Calculations on one N2 molecule in glassy SnO2 (most stable site in a single supercell, center 2.63 Å from the nearest unperturbed host atom, shortest guest–host distance d(N–O) = 2.61 Å) with r²SCAN on r²SCAN+rVV10 geometries (remark: not checked against measurements; a learned potential made the glass; for the intact gas, which may also react with the glass) yield a solution energy (from the free gas, negative if bound) of 0.30 eV. With DD-PBE0 on HSE06 geometries, we obtain for a tungsten–nitrogen defect pair (WIn–NO) in IGZO (InGaZnO4) in No. 10 (Ga and Zn ordered in rows, charge +1, spin 1/2, on the In site with 6 O at a mean 2.19 Å and the O site with 1 Ga and 3 In at a mean 2.15 Å, about Cs symmetry, nucleus: In with 6 O at 2.15 to 2.23 Å, 3.32 Å from the atom with the most spin, mean of 2 alike) (remark: sensitive to the k-mesh; the isotropic part lacks core polarization) an isotropic ¹¹⁵In hyperfine coupling a of 523 MHz and an axial ¹¹⁵In hyperfine coupling b (A∥ = a + 2b) of 6.44 MHz. With one-shot HSE06 on r²SCAN+rVV10 orbitals and geometries, we obtain for an unsupported (-201) nanosheet of 6 cation layers taken from the θ polymorph of Al2O3 (C2/m) (Miller indices referred to a 11.8 × 2.9 × 5.6 Å cell, 2×1 surface cell, 2 HF adsorbed per 41 Å² cell on each surface) (remark: this method missed its lab check; sensitive to the arrangement of H; the k-mesh can miss a band edge) an ionisation energy (from the bulk band edge, mean of both faces) of 7.35 eV. With HSE06 on r²SCAN geometries, we obtain for B-substituted GaN (P63mc, Ga-site dopant fraction 2.78%, dopant concentration 1.2×10²¹ cm⁻³) (regularly spaced neutral dopants, constrained to the pristine r2SCAN cell, no SO coupling) (remark: this method missed its lab check) a calculated change in the band gap on doping (between the host-like band edges) of -0.061 eV. Calculations on a surface Hf atom (bonded to 4 O and 2 F, and to Cl of the adsorbate; 1.1 Å below the adsorbate-free surface's top heavy atom) beside intact adsorbed ZrCl4 on fluorinated (001)-oriented m-HfO2 slab with 7.6 bridge-bonded F atoms per nm² (surface coverage 0.95 nm⁻²) with r²SCAN on r²SCAN+rVV10 geometries (remark: one of several forms of this termination; the surface is metastable, as it has a lower form) yield a Bader charge of Hf (ground state) of 2.65 e and a Bader charge of Hf (with the core hole, counting its charge) of 2.79 e. Calculations on the reaction Ru(Me-amd)2(CO)2* → Ru(Me-amd)(CO)2* + Me-amd* on Al-terminated RuAl(100) precovered with 1.9 Me-amd per nm² (1.61 nm² cell, Me-amd: N,N'-dimethylacetamidinate) with rev-vdW-DF2 (remark: DFT didn't follow the whole path) yield a Ru-N distance in the transition state (breaking bond) of 2.11 Å, a magnitude of the transition state's imaginary frequency (rigid slab) of 77 cm-1, a net Bader charge on the adsorbate in the transition state of -2.25 e and a zero-point correction to the forward barrier of -0.02 eV. Calculations on an ordered monolayer of the thiol C4H10S (R-SH → RS* + H*, R = butyl, H* on a surface anion) on bare tetragonal SrTiO3(001), TiO2-ended with BEEF-vdW on rev-vdW-DF2 geometries (remark: this kind of calculation missed its lab check; at one density or more, protons moved, so the layer isn't quite the equation's product) yield a packing density with the lowest energy per molecule (out of 3.3 and 4.95) of 3.30 molecules/nm². Calculations on the aqueous cleavage of the Si-N bond of Si(NH2)2-NH in the ring Si(NH2)2NH(SiH2NH) (a cluster model of silicon nitride) by water (helped by H3PO4) (3 further explicit waters, etchant at 1 mol/L, associative path) with r²SCAN-D4/SMD//B3LYP-D4 (remark: this method missed its lab check; the change with temperature is unreliable; ωB97M-V's Si-N barriers are far below those from measured etch rates) yield a log10 of the Eyring rate per bond in s⁻¹ (80 °C, 1 mol/L of etchant) of 10.9 and a log10 of the Eyring rate per bond in s⁻¹ (160 °C, 1 mol/L of etchant) of 9.4. With r²SCAN, we obtain for a silicon–nitrogen defect pair (SiZr–NO) in monoclinic zirconia (charge -1, at a 4-fold site of O, C1 symmetry, local vibrational mode: the 3rd highest of 3, shared by the defect's Si and N) (remark: may lie within the host's longitudinal optical band) a share of the mode's kinetic energy (on the defect's Si) of 0.32, a share of the mode's kinetic energy (on the defect's N) of 0.24, a share of the mode's kinetic energy (on an O 1.69 Å from the defect's Si) of 0.23 and a share of the mode's kinetic energy (on an O 1.67 Å from the defect's Si) of 0.04. With HSE06, we obtain for interstitial H near the interface of amorphous Al2O3 on ZnO(11-20) (distance to interface 1 = 2.7 Å, in a-Al2O3, CN(O) = 1 at q = +1, CN(Al) = 2 at q = -1) (remark: one site in one model; this method missed its lab check) an isotropic O-17 hyperfine coupling of the atom with the most spin (charge state 0) of -51.4 MHz. Calculations on the ZrSSe/ZrS2 heterobilayer, ZrSSe top layer (Se-Zr-S from below) offset by 5/6 of the cell's long diagonal from AbC CbA stacking (in-plane positions lettered from the bottom up, anions as capitals, layers strained to match, AbC AcB corresponds to 1/3) with r²SCAN+rVV10 (remark: not checked against measurements) yield an energy relative to AbC AcB stacking of 40.04 meV per unit cell, an interlayer spacing between the facing atomic planes of 3.409 Å and an electrostatic potential step (vacuum above minus below) of 61.6 mV. With r²SCAN+rVV10//rev-vdW-DF2, we obtain for the reaction Ir(CH2CHCH2)(CO)3(g) + 7 H2O2(g) → Ir(s) + 3 CO2(g) + 3 CO(g) + 3/2 H2(g) + 8 H2O(g) (remark: this method missed its lab check, putting depositions too far uphill) an electronic reaction energy of -20.12 eV, a reaction free energy with each gas at 1 bar (200 °C) of -25.35 eV, a reaction free energy with each gas at 1 bar (300 °C) of -26.33 eV and a reaction free energy with each gas at 1 bar (400 °C) of -27.28 eV. With LAK on r²SCAN geometries, we obtain for an O atom (bonded to 2 In and 2 Ga; 3.92 Å from the defect) at interstitial H (charge -1; as H on metal; nearest metals Ga at 1.6 Å, Ga at 1.9 Å, Ga at 2.6 Å, Ga at 2.9 Å and Ga at 3.0 Å) in amorphous indium gallium oxide with an atomic In:Ga ratio of 1:5 (remark: such values missed their lab check; a learned potential made the glass; usually not the lowest form at this charge; the sign means little, as η is near 1) a quadrupole coupling C_Q of ¹⁷O of -2.59 MHz. With r²SCAN-D4/SMD//B3LYP-D4 with 12 explicit outer waters, we obtain for the aqueous equilibrium [Ag(C3H2O4)(H2O)]⁻ + C3H2O4²⁻ ⇌ [Ag(C3H2O4)2]³⁻ + H2O (ligand, in any protonation state: malonate) (remark: the same calculation in ωB97M-V/SMD missed its lab check; the method's mean absolute error on like measurements is 2.9 log units) a log10 of the binding constant at 25 °C of -6.3. Calculations on an O atom (neighbours Ga at 1.85 Å (which has 4 O), Ga at 1.86 Å (4 O), In at 2.16 Å (6 O)) in non-crystalline In–Ga–Zn oxide with [In]:[Ga]:[Zn] = 1:2:1 (defect-free, melt-quenched sample 7, broadened by 1 eV, energy scale aligned to the experimental peak of ZnO) with r²SCAN with a full core hole (remark: not checked against measurements; a learned potential made the glass) yield a peak cross-section of the O K-edge absorption (1st of 2 peaks) of 1.05 Mb and a peak cross-section of the O K-edge absorption (2nd of 2 peaks) of 1.07 Mb. With HSE06, we obtain for a nitrogen–chlorine defect pair (NO–ClO) in cuprite cuprous oxide (lowest formation energy configuration for each q) (remark: not checked against measurements) a transition level above valence band (+1/0) of 0.13 eV, a pressure coefficient of the transition level's height above the valence band (+1/0) of -1 meV/GPa and a pressure coefficient of the transition level's depth below the conduction band (+1/0) of 25 meV/GPa. Calculations on the aqueous cleavage of the Si-H bond of SiH2(CH3)-H (a cluster model of hydrogen-rich SiC or SiCO) by HF (direct reaction in 1 M etchant without forming an adduct, 3 extra explicit solvent waters) with ωB97M-V/SMD//B3LYP-D4 (remark: this method missed its lab check) yield a gas-phase electronic part of the Gibbs energy barrier at 25 °C of 101.6 kJ/mol, a continuum solvation part of the Gibbs energy barrier at 25 °C of -48.5 kJ/mol, a zero-point part of the Gibbs energy barrier at 25 °C of 0.9 kJ/mol, a thermal enthalpy part of the Gibbs energy barrier at 25 °C of -1.5 kJ/mol and an entropic (-TΔS) part of the Gibbs energy barrier at 25 °C of 45.2 kJ/mol. With HSE06 ΔSCF on r²SCAN+rVV10 geometries, we obtain for an O atom (in C3H6O; bonded to C, and to Si of the surface) of reacted acetone (turned into C4H9O (with CH3 from the slab, on Si)) on TMS-silylated amorphous SiO2 with 2.1 O-SiMe3 and 2.1 OH per nm² (surface coverage 0.69 nm⁻²) (remark: not checked against measurements; one small patch, and a learned potential made the glass; the surface is metastable, as it has a lower form; other products may be lower) a core-level O 1s binding-energy shift (relative to O bonded to C in gaseous acetone) of -1.37 eV. Calculations on the reaction HfH(NH2)Cl* → HfH(NH2)* + Cl* on Hf/N-terminated HfN(100) with r²SCAN+rVV10//rev-vdW-DF2 (remark: the same calculation in rev-vdW-DF2 missed its lab check) yield an activation barrier from the adsorbed reactant of 0.75 eV. Calculations on a zinc–nitrogen defect pair (ZnGa–NO) in beta-gallium oxide (lowest formation energy configuration for each q) with DD-r²SCAN (remark: the pair may not be bound; the supercell may bias an open shell's anisotropy; not checked against measurements) yield a lowest principal value of the elastic dipole (positive if it expands the crystal) (charge -1, Fermi level at the valence band top) of 4.3 eV, a middle principal value of the elastic dipole (positive if it expands the crystal) (charge -1, Fermi level at the valence band top) of 7.2 eV and a highest principal value of the elastic dipole (positive if it expands the crystal) (charge -1, Fermi level at the valence band top) of 10.1 eV. Calculations on gaseous Ru(CH3O)2F3 with r²SCAN-D4//ωB97X-D3(BJ) (remark: a ground state's spin is unsure) yield an energy of the quartet relative to the doublet of -17.1 kJ/mol. With LAK on r²SCAN geometries, we obtain for AlAs:Te (F-43m, [Te] = 1.4×10²¹ cm⁻³, 6.25% of the As sublattice) (regularly spaced neutral dopants, constrained to the pristine r2SCAN cell, no SO coupling) (remark: not checked against measurements) a number of free electrons per dopant of 1. Calculations on Fe on Ga's site next to interstitial Be in wurtzite GaN in P63mc (charge +1, Cs symmetry, local vibrational mode: the 5th highest of 7, in a phonon gap) with r²SCAN yield a share of the mode's kinetic energy (on a Ga 2.61 Å from the defect's Be) of 0.02 and an angle of the motion from the c axis (for the defect's Be) of 5 degrees. Calculations on an In atom (bonded to 5 O; 2.60 Å from the defect) at interstitial H (charge -1; as H on metal; nearest metals Ga at 1.6 Å, In at 2.6 Å, Ga at 2.7 Å, Zn at 2.7 Å and Ga at 2.8 Å) in non-crystalline In–Ga–Zn oxide with [In]:[Ga]:[Zn] = 2:1:1 with LAK on r²SCAN geometries (remark: such values missed their lab check, which had only other elements; a learned potential made the glass; usually not the lowest form at this charge) yield a quadrupole coupling C_Q of ¹¹⁵In of -267 MHz. With r²SCAN, we obtain for an O atom (bonded to 3 In and 1 Zn; 3.52 Å from the defect) at two interstitial H from a split H2 (charge 0; as one H on metal and a hydroxyl; the metals nearest to either H are Zn at 1.7 Å, Zn at 2.0 Å, In at 2.5 Å, In at 2.6 Å and In at 2.6 Å) in amorphous In-Ga-Zn oxide (In:Ga:Zn = 5:1:3) (remark: not checked against measurements; a learned potential made the glass; with the core hole its sign may differ) an initial-state O 1s binding-energy shift (relative to its element's mean in the defect-free film) of 0.42 eV and an initial-state O 1s binding-energy shift (relative to the same atom without the defect) of 0.06 eV. With PBEsol on r²SCAN geometries, we obtain for the recoil ejection of TiH from the surface of (100) surface of TiN, initially bare, with 2.8 hydrogen atoms added per square nanometer (center-of-mass impulse on TiH along the outward normal, with its Ti atom 1.74 Å below the highest atom and 5 Ti-N bonds to the substrate, cell area 0.71 nm², T = 0 K) (remark: not checked against measurements) a frozen-atom removal energy (to take neutral TiH far away with every atom frozen) of 9.66 eV. With detailed balance with unit sticking on RPBE//rev-vdW-DF2, we obtain for atomic F adsorbed on Al/Cu-terminated θ-CuAl2(101) (remark: the same calculation in rev-vdW-DF2 missed its lab check on binding energies) a log10 of the desorption rate constant in s⁻¹ (200 °C) of -38.9, a log10 of the desorption rate constant in s⁻¹ (300 °C) of -29.7 and a log10 of the desorption rate constant in s⁻¹ (400 °C) of -23.2. Calculations on Co(CO)3(NO)(a) → Co(CO)2(NO)(a) + CO(a), CoSi2(110), Co/Si termination with optB88-vdW//rev-vdW-DF2 (remark: this method puts whole depositions too far uphill; a bond is so stretched that an adsorbate may be little more than its pieces; a ligand is bound by another atom than usual) yield a reaction energy (each species adsorbed separately) of -0.73 eV. With rev-vdW-DF2, we obtain for I adsorbed on the Si-terminated (112) surface of tetragonal WSi2 with 14.5 preadsorbed O atoms per nm² (simulation cell of 1.24 nm² in the surface plane) (remark: the surface itself rearranges; the layer rearranges into a lower form than its reference; may include a further rebuilding of the surface) a shortest bond from adsorbate I to surface Si of 2.49 Å. Calculations on the reaction MoCp2Cl2* + H* → MoCpCl2* + CpH* on Mo(110) precovered with 11.4 H per nm² (simulation cell of 1.75 nm² in the surface plane) with harmonic transition-state theory on optB88-vdW//rev-vdW-DF2 (remark: the same calculation in rev-vdW-DF2 missed its lab check on clean surfaces' barriers; an adsorbed state may be short-lived; only an estimate, as no saddle converged; may be too fast, as any rise to the separated fragments isn't counted) yield a log10 of the forward rate constant in s⁻¹ (200 °C, per site at unit coverages) of 4.1, a log10 of the forward rate constant in s⁻¹ (300 °C, per site at unit coverages) of 5.9 and a log10 of the forward rate constant in s⁻¹ (400 °C, per site at unit coverages) of 7.2. With r²SCAN molecular dynamics, we obtain for a recoiling P atom in InP in F-43m (bonded to 4 In, 144-atom cell at 0 K, kicked about 3° off [100], 52° from pointing at a bonded neighbour, on a line that passes 1.9 Å from the In atom 4.5 Å ahead, one trajectory after a recoil of 10.9 eV) a distance of the struck atom from its site (at 4.05 fs) of 0.33 Å, a distance of the struck atom from its site (at 5.45 fs) of 0.44 Å, a distance of the struck atom from its site (at 8.35 fs) of 0.66 Å, a distance of the struck atom from its site (at 11.44 fs) of 0.89 Å, a distance of the struck atom from its site (at 18.47 fs) of 1.32 Å and a distance of the struck atom from its site (at 26.84 fs) of 1.76 Å. With r²SCAN, we obtain for an O atom (bonded to 1 In, 1 Ga and 1 Zn at 1.82 to 2.19 Å) in non-crystalline In–Ga–Zn oxide with [In]:[Ga]:[Zn] = 2:1:3 (melt-quench model no. 4, without defects) (remark: such values missed their lab check; a learned potential made the glass; the sign means little, as η is near 1) a quadrupole coupling C_Q of ¹⁷O of -5.21 MHz and a field-gradient asymmetry η of 0.95.